{"formula": "LaRu4B4 (lanthanum ruthenium boride)", "sg": "P42/n", "case": "r2SCAN structure", "xc": "DFT (r2SCAN)", "areal ballistic conductance for transport normal to the (001) plane [×10¹⁵ S/m²]": 0.485, "areal ballistic conductance for transport normal to the (100) plane [×10¹⁵ S/m²]": 0.370, "areal ballistic conductance for transport normal to the (110) plane [×10¹⁵ S/m²]": 0.378, "areal ballistic conductance for transport normal to the (101) plane [×10¹⁵ S/m²]": 0.465, "areal ballistic conductance for transport normal to the (111) plane [×10¹⁵ S/m²]": 0.449}
{"formula": "vapor-phase elimination of atomic Br from TeOBr2 to give TeOBr", "xc": "ωB97M-V//ωB97X-D3(BJ)", "remark": "not checked against measurements", "ΔE_diss(0 K) [eV]": 1.94}
{"formula": "interstitial O in non-crystalline Ga2O3", "case": "charge -2, as an oxide ion, with O bonded to Ga at 1.90 Å, Ga at 1.91 Å, Ga at 1.94 Å", "xc": "DFT (r2SCAN)", "remark": "a learned potential made the glass", "largest harmonic vibrational wavenumber with only the defect atoms free to move [1/cm]": 581, "net Bader charge of that oxygen atom [e]": -1.31}
{"formula": "amorphous InGaZnO_x (In/Ga/Zn molar ratio 2/1/1)", "case": "O atom (bonded to 4 In at 2.17 to 2.26 Å), defect-free, quenched sample 3", "xc": "HSE06 on r2SCAN geometries", "remark": "such values missed their lab check; a learned potential made the glass", "¹⁷O QCC (C_Q) [MHz]": 2.84}
{"formula": "gas-phase dissociative electron attachment e⁻ + RuCp(SiH3)(CO)2 → Ru(SiH3)(CO)2 + Cp⁻", "xc": "r2SCAN-D4//ωB97X-D3(BJ)", "remark": "not checked against measurements", "thermochemical threshold at 0 K [eV]": 2.81}
{"formula": "reactant complex of the gas-phase abstraction Ru(PhEt)(chd) + H → Ru(cyclo[C(CHCH3)CHCHCHCHCH])(chd) + H2", "case": "doublet; PhEt: ethylbenzene, chd: 1,3-cyclohexadiene", "xc": "PBE0-D3(BJ)//ωB97X-D3(BJ)", "remark": "not checked against measurements", "enthalpy relative to the separated reactants at 298 K [kJ mol⁻¹]": -71.7}
{"formula": "Si36N22C28H54 model of a-SiCN:H at 39 at% H", "case": "reaction Si-CH3 + H2S → Si-SH + CH4 of one molecule with one Si-CH3 bond, at one 1.85 Å bond picked as typical, with the attacked Si bonded to 1 H, 2 N and 1 C, and the leaving C to 3 H and 1 Si at angles of 110°, 111° and 111° to the bond", "xc": "rev-vdW-DF2 on r2SCAN+rVV10 geometries", "remark": "not checked against measurements; the glass is a bond-switching model", "reactant complex energy with respect to the isolated molecule and the empty glass [eV]": -0.48}
{"formula": "the gas-phase dissociative ionization e⁻ + SnCl4(PMe3) → SnCl3(PMe3) + Cl⁺ + 2 e⁻", "xc": "ωB97M-V//ωB97X-D3(BJ)", "remark": "not checked against measurements", "thermochemical threshold at 0 K [eV]": 16.37}
{"formula": "gas-phase dissociative ionization e⁻ + guan → (CH3)2NC(N)NCH(CH3)2⁺ (rearranged) + iPr + 2 e⁻", "case": "parent molecule: the neutral radical of the N,N'-diisopropyl-2-dimethylamidoguanidinato ligand", "xc": "B2GP-PLYP-D3(BJ)//ωB97X-D3(BJ)", "remark": "not checked against measurements", "thermochemical threshold at 0 K [eV]": 7.93}
{"formula": "surface reaction cyclo[CCCH2CH2CCHCHCH2](ads) → cyclo[CCCH2CHCCHCHCH2](ads) + H(ads) on Rh(211)", "xc": "r2SCAN+rVV10//rev-vdW-DF2", "remark": "the same calculation in rev-vdW-DF2 missed its lab check; the slab's lower magnetic state isn't used", "forward activation barrier from the adsorbed reactant [eV]": 0.63}
{"formula": "Pd3TlH (palladium thallium hydride)", "sg": "Pm-3m", "case": "r2SCAN structure", "xc": "HSE06 + Boltzmann transport with a constant mean free path", "remark": "the same calculation in r2SCAN missed its lab check; the mean Hall coefficient's sign depends on the scattering that is assumed", "apparent carrier concentration from the magnitude of the mean Hall coefficient at 295 K [×10²² cm⁻³]": 17.0, "Hall mobility μH at 295 K per nanometer of mean free path [cm²/Vs]": 0.0777}
{"formula": "Rh(Me-amd)(CO) adsorbed on Al/Rh-terminated RhAl(110)", "case": "Me-amd: N,N'-dimethylacetamidinate", "xc": "rev-vdW-DF2", "shortest adsorbate-to-substrate Rh–Al bond distance [Å]": 2.36, "shortest Rh-Rh bond length at the adsorbate/surface interface [Å]": 2.73, "shortest adsorbate-to-substrate N–Rh bond distance [Å]": 2.16, "shortest adsorbate-to-substrate C–Rh bond distance [Å]": 2.12, "longest carbon-nitrogen bond length in the adsorbate [Å]": 1.48, "adsorbate C–C bond length [Å]": 1.51}
{"formula": "dissociation of an isolated WCl4(OH) molecule into WCl3(OH) and Cl⁻ upon capture of a free electron", "xc": "B2GP-PLYP-D3(BJ)//ωB97X-D3(BJ)", "remark": "not checked against measurements", "thermochemical threshold at 0 K [eV]": -0.22}
{"formula": "isolated neutral Ge–Ru atom pair", "case": "lowest electronic state found, relative to the separate atoms", "xc": "scalar-relativistic LDA", "remark": "not checked against measurements", "energy relative to the separated atoms at R = 1.3 Å [eV]": 33.29, "energy relative to the separated atoms at R = 1.4 Å [eV]": 18.64, "energy relative to the separated atoms at R = 1.5 Å [eV]": 9.337, "energy relative to the separated atoms at R = 1.6 Å [eV]": 3.444, "energy relative to the separated atoms at R = 1.8 Å [eV]": -2.744, "energy relative to the separated atoms at R = 2 Å [eV]": -4.839}
{"formula": "gaseous GeMe3(NHMe)", "case": "name: trimethyl(methylamino)germane", "xc": "binary-encounter-Bethe (BEB) theory on Hartree-Fock orbitals with an ωB97M-V threshold", "remark": "not checked against measurements", "σ_ion (total, electron impact, 10 eV) [Å²]": 0.292, "σ_ion (total, electron impact, 12 eV) [Å²]": 0.786, "σ_ion (total, electron impact, 15 eV) [Å²]": 2.15, "σ_ion (total, electron impact, 20 eV) [Å²]": 6.14, "σ_ion (total, electron impact, 30 eV) [Å²]": 11.9, "σ_ion (total, electron impact, 50 eV) [Å²]": 16.6}
{"formula": "Ni-site Mo at the [1-10] symmetric tilt Σ3 (112) grain boundary in CsCl-type NiAl", "case": "one solute atom per 0.80 nm²", "xc": "RPBE", "remark": "not checked against measurements", "solute binding energy at the most stable site relative to a substitutional site in bulk NiAl, negative if bound [eV]": -0.40}
{"formula": "bare InP(110) surface", "case": "F atom (bonded to In of the surface) of reacted XeF2 (split into Xe (with no bond to the surface), F (on P) and F (on In)), coverage 0.68 per nm²", "xc": "r2SCAN ΔSCF on r2SCAN+rVV10 geometries", "remark": "not checked against measurements; other products may be lower", "F 1s core-level shift (CLS) from the line of F bound to Xe in gas-phase XeF2 [eV]": -3.85, "initial-state component of the F 1s binding energy shift with respect to F bound to Xe in gaseous XeF2 [eV]": -2.24, "final-state effect on the F 1s core-electron binding energy shift from F bonded to Xe in gaseous XeF2 [eV]": -1.61}
{"formula": "bare CaO(100) surface", "case": "reaction Ca(Me2amd)2* + 2 H* (on O) → Ca vacancy holding 2 H + Ca(Me2amd)2(g) (Me2amd = N,N'-dimethylacetamidinate) at a top Ca atom (originally bonded to 5 O), 1.37 nm² cell", "xc": "rev-vdW-DF2//r2SCAN+rVV10", "remark": "not checked against measurements; a state may be metastable", "desorption energy of the volatile etch product [eV]": 3.44}
{"formula": "gas-phase dissociation CuH(acac) → Cu(acac) + H", "case": "acac: acetylacetonato", "xc": "r2SCAN-D4//ωB97X-D3(BJ)", "remark": "not checked against measurements; the double hybrid and the other functionals disagree", "ΔE_diss(0 K) [eV]": 2.25}
{"formula": "wurtzite BeO", "sg": "P63mc", "case": "arsenic-on-oxygen substitution (AsO)", "xc": "r2SCAN with HSE06 band edges", "remark": "such peaks were too low in GaN; this method missed its lab check on levels", "free-to-bound emission peak (radiative hole capture, initial q = -1) [eV]": 3.70}
{"formula": "Si", "sg": "Fd-3m", "case": "recoiling Si atom, bonded to 4 Si, 144-atom cell at 0 K, kicked along [1 0.28 0.54], 26° from pointing at a bonded neighbour, on a line that passes 1.0 Å from the Si atom 2.1 Å ahead, one trajectory after a recoil of 20.6 eV", "xc": "HSE06 on r2SCAN geometries", "remark": "not checked against measurements", "highest potential energy of any trajectory frame, referenced to the ideal crystal [eV]": 18.32}
{"formula": "the aqueous cleavage of the Si-H bond of SiH(GeH3)F-H (a cluster model of SiGe) by F⁻", "case": "3 further explicit waters, etchant at 1 mol/L, associative path", "xc": "ωB97M-V/SMD//B3LYP-D4", "remark": "this method missed its lab check; no saddle was found, so a constrained structure stands in for it", "electronic energy of the first transition state (Si-F bond formation) relative to the separated reactants [kJ mol⁻¹]": -24.7}
{"formula": "amorphous InGaZnO_x (In/Ga/Zn molar ratio 10/1/1)", "case": "In atom (bonded to 6 O at 2.10 to 2.26 Å) (the higher in coupling of 2 such), defect-free, quenched sample 1", "xc": "r2SCAN with semicore states", "remark": "such values missed their lab check, which had only other elements; a learned potential made the glass", "C_Q (e²qQ/h) of ¹¹⁵In [MHz]": 206}
{"formula": "Si–H bond scission in Si(OH)3-H by F⁻(aq)", "case": "3 further explicit waters, etchant at 1 mol/L, associative path", "xc": "ωB97M-V/SMD//B3LYP-D4", "remark": "this method missed its lab check; in ωB97M-V/SMD it lies below a neighboring minimum, so is no barrier from that side", "ΔG(TS3, H transfer) vs. separated reactants at 25 °C [kJ mol⁻¹]": 48.5}